Calculated properties

At the LAK on r2SCAN geometries level, an In atom (bonded to 6 O at 2.10 to 2.61 Å) in low-density amorphous structure of InGaZnO$_4$ at 5.53 grams per cubic centimetre (pristine structure from quench run 5) (remark: such values missed their lab check, which had only other elements; a learned potential made the glass; the sign means little, as η is near 1) shows a quadrupole coupling C_Q of ¹¹⁵In of -143 MHz.